Within r²SCAN, Al2 Co3 Fe1 [P4/mmm, #123] is found to have an elastic constant C11 of 318 GPa, an elastic constant C12 of 120 GPa, an elastic constant C13 of 135 GPa, an elastic constant C33 of 289 GPa, an elastic constant C44 of 155 GPa and an elastic constant C66 of 158 GPa. C10H14CuN4O12 [P-1, #2] was studied in r2SCAN+rVV10, where its elastic constant C45 equals 4.5 GPa, its elastic constant C46 equals 1.3 GPa and its elastic constant C56 equals 4.4 GPa. I3 Na7 O2 [I4/mmm, #139] was studied in r²SCAN, where its elastic constant C11 equals 53.5 GPa, its elastic constant C12 equals 15.8 GPa, its elastic constant C13 equals 14.1 GPa, its elastic constant C33 equals 45.6 GPa, its elastic constant C44 equals 14.1 GPa and its elastic constant C66 equals 21.3 GPa. Within r2SCAN+rVV10, C7H11NO3S [Cc, #9] is found to have an elastic constant C46 of -0.4 GPa. Fe2 Ge4 In1 Y4 [C2/m, #12] was studied in r²SCAN, where its elastic constant C44 equals 80.5 GPa, its elastic constant C55 equals 47.1 GPa, its elastic constant C66 equals 67.1 GPa, its elastic constant C15 equals -15.1 GPa, its elastic constant C25 equals 6.7 GPa and its elastic constant C35 equals 6.4 GPa. Ca1 Pt1 Sc1 [Pnma, #62] was studied in r²SCAN, where its elastic constant C11 equals 96.7 GPa, its elastic constant C12 equals 51.8 GPa, its elastic constant C13 equals 50.6 GPa, its elastic constant C22 equals 96.2 GPa, its elastic constant C23 equals 63.3 GPa and its elastic constant C33 equals 99.5 GPa. Hf1 Pt4 Sb4 Ti2 [I-42m, #121] was studied in r²SCAN, where its elastic constant C11 equals 185 GPa, its elastic constant C12 equals 107 GPa, its elastic constant C13 equals 105 GPa, its elastic constant C33 equals 175 GPa, its elastic constant C44 equals 58.4 GPa and its elastic constant C66 equals 68.2 GPa. Within r2SCAN+rVV10, C14H6Cl2CuN2O8 [P-1] is found to have an elastic constant C45 of 1.6 GPa, an elastic constant C46 of 0.0 GPa and an elastic constant C56 of -2.0 GPa. Within r2SCAN+U, Ca1 Mn4 O8 [C2/m, #12] is found to have an elastic constant C44 of 23.8 GPa, an elastic constant C55 of 24.7 GPa, an elastic constant C66 of 82.6 GPa, an elastic constant C15 of -9.3 GPa, an elastic constant C25 of 5.0 GPa and an elastic constant C35 of 8.3 GPa. Cr2 Na2 S6 Ti1 [C2/m, #12] was studied in r²SCAN, where its elastic constant C11 equals 128 GPa, its elastic constant C12 equals 30.0 GPa, its elastic constant C13 equals 22.6 GPa, its elastic constant C22 equals 124 GPa, its elastic constant C23 equals 25.0 GPa and its elastic constant C33 equals 70.4 GPa. Within r²SCAN, Al7 Ba3 Cu2 [R-3m, #166] is found to have an elastic constant C11 of 94.2 GPa, an elastic constant C12 of 23.4 GPa, an elastic constant C13 of 40.0 GPa, an elastic constant C33 of 87.9 GPa, an elastic constant C44 of 37.8 GPa and an elastic constant C14 of -2.5 GPa. Within r2SCAN+rVV10, C6H6BrCdNO3 [P-1] is found to have an elastic constant C11 of 20.4 GPa, an elastic constant C12 of 17.1 GPa, an elastic constant C13 of 11.5 GPa, an elastic constant C22 of 59.7 GPa, an elastic constant C23 of 16.3 GPa and an elastic constant C33 of 21.2 GPa. Within r2SCAN+U, O12 V5 [P1, #1] is found to have an elastic constant C24 of -19.8 GPa, an elastic constant C25 of 4.8 GPa, an elastic constant C26 of 21.5 GPa, an elastic constant C34 of 6.5 GPa, an elastic constant C35 of -13.9 GPa and an elastic constant C36 of -1.0 GPa. Cd1 Mo1 O6 P1 [P2_1/c, #14] was studied in r2SCAN+U, where its elastic constant C44 equals 42.1 GPa, its elastic constant C55 equals 60.6 GPa, its elastic constant C66 equals 57.4 GPa, its elastic constant C15 equals 5.5 GPa, its elastic constant C25 equals 0.0 GPa and its elastic constant C35 equals -7.1 GPa. Within r²SCAN, Ba1 Ni8 P4 [I4/m, #87] is found to have an elastic constant C16 of 14.9 GPa. Within r²SCAN, Fe1 Ti1 Zn1 [I4mm, #107] is found to have an elastic constant C11 of 132 GPa, an elastic constant C12 of 127 GPa, an elastic constant C13 of 85.5 GPa, an elastic constant C33 of 179 GPa, an elastic constant C44 of 68.4 GPa and an elastic constant C66 of 70.1 GPa.